Free holes in InPSeS3 (space group P1, no. 1) was studied in HSE06 + spin-orbit coupling, where its thermopower at 300 K for a doping level of 1e+18 cm⁻³ equals 470 μV/K, its thermopower at 300 K for a doping level of 1e+19 cm⁻³ equals 277 μV/K, its thermopower at 300 K for a doping level of 1e+20 cm⁻³ equals 117 μV/K and its thermopower at 300 K for a doping level of 1e+21 cm⁻³ equals 69 μV/K. Holes in Li2PtH2 (space group Immm) was studied in HSE06 + spin-orbit coupling, where its thermopower at 300 K for a doping level of 1e+18 cm⁻³ equals 5 μV/K, its thermopower at 300 K for a doping level of 1e+19 cm⁻³ equals 5 μV/K, its thermopower at 300 K for a doping level of 1e+20 cm⁻³ equals 5 μV/K and its thermopower at 300 K for a doping level of 1e+21 cm⁻³ equals 2 μV/K. Within HSE06 + spin-orbit coupling, free holes in SnPb7Te8 (space group Fm-3m, no. 225) is found to have a thermopower at 300 K for a doping level of 1e+18 cm⁻³ of 20 μV/K, a thermopower at 300 K for a doping level of 1e+19 cm⁻³ of 72 μV/K, a thermopower at 300 K for a doping level of 1e+20 cm⁻³ of 132 μV/K and a thermopower at 300 K for a doping level of 1e+21 cm⁻³ of 41 μV/K. Within HSE06 + spin-orbit coupling, electron carriers in B (space group Pnnm, no. 58) is found to have a thermopower at 300 K for a doping level of 1e+18 cm⁻³ of -564 μV/K, a thermopower at 300 K for a doping level of 1e+19 cm⁻³ of -367 μV/K, a thermopower at 300 K for a doping level of 1e+20 cm⁻³ of -182 μV/K and a thermopower at 300 K for a doping level of 1e+21 cm⁻³ of -51 μV/K. Within r²SCAN + spin-orbit coupling, electron carriers in ordered Cd0.25Zn0.75S (space group P-43m, no. 215) is found to have a thermopower at 300 K for a doping level of 1e+18 cm⁻³ of -281 μV/K, a thermopower at 300 K for a doping level of 1e+19 cm⁻³ of -112 μV/K and a thermopower at 300 K for a doping level of 1e+20 cm⁻³ of -30 μV/K. Within r²SCAN + spin-orbit coupling, electrons in LiInP2O7 (space group P21) is found to have a thermopower at 300 K for a doping level of 1e+18 cm⁻³ of -415 μV/K, a thermopower at 300 K for a doping level of 1e+19 cm⁻³ of -224 μV/K and a thermopower at 300 K for a doping level of 1e+20 cm⁻³ of -75 μV/K. Within r²SCAN + spin-orbit coupling, electron carriers in TiMg2GeN4 (space group Pmn2_1, no. 31) is found to have a thermopower at 300 K for a doping level of 1e+18 cm⁻³ of -548 μV/K, a thermopower at 300 K for a doping level of 1e+19 cm⁻³ of -350 μV/K, a thermopower at 300 K for a doping level of 1e+20 cm⁻³ of -164 μV/K and a thermopower at 300 K for a doping level of 1e+21 cm⁻³ of -47 μV/K. Electrons in Ag2P2O5F2 (space group C2/c) was studied in r²SCAN + spin-orbit coupling, where its thermopower at 300 K for a doping level of 1e+18 cm⁻³ equals -404 μV/K, its thermopower at 300 K for a doping level of 1e+19 cm⁻³ equals -213 μV/K and its thermopower at 300 K for a doping level of 1e+20 cm⁻³ equals -68 μV/K. Within HSE06 + spin-orbit coupling, electron carriers in BaGeN2 (space group Cmce, no. 64) is found to have a thermopower at 300 K for a doping level of 1e+18 cm⁻³ of -356 μV/K, a thermopower at 300 K for a doping level of 1e+19 cm⁻³ of -171 μV/K, a thermopower at 300 K for a doping level of 1e+20 cm⁻³ of -49 μV/K and a thermopower at 300 K for a doping level of 1e+21 cm⁻³ of -48 μV/K. Within r²SCAN + spin-orbit coupling, free holes in Ba2NO6H3 (space group P-62m, no. 189) is found to have a thermopower at 300 K for a doping level of 1e+18 cm⁻³ of 580 μV/K, a thermopower at 300 K for a doping level of 1e+19 cm⁻³ of 384 μV/K, a thermopower at 300 K for a doping level of 1e+20 cm⁻³ of 208 μV/K and a thermopower at 300 K for a doping level of 1e+21 cm⁻³ of 113 μV/K. Within HSE06 + spin-orbit coupling, electrons in Sc2Se3 (space group C2/m) is found to have a thermopower at 300 K for a doping level of 1e+18 cm⁻³ of -488 μV/K, a thermopower at 300 K for a doping level of 1e+19 cm⁻³ of -297 μV/K, a thermopower at 300 K for a doping level of 1e+20 cm⁻³ of -132 μV/K and a thermopower at 300 K for a doping level of 1e+21 cm⁻³ of -30 μV/K. Electrons in LuNbO4 (space group P2/c) was studied in HSE06 + spin-orbit coupling, where its thermopower at 300 K for a doping level of 1e+18 cm⁻³ equals -678 μV/K, its thermopower at 300 K for a doping level of 1e+19 cm⁻³ equals -480 μV/K, its thermopower at 300 K for a doping level of 1e+20 cm⁻³ equals -284 μV/K and its thermopower at 300 K for a doping level of 1e+21 cm⁻³ equals -108 μV/K.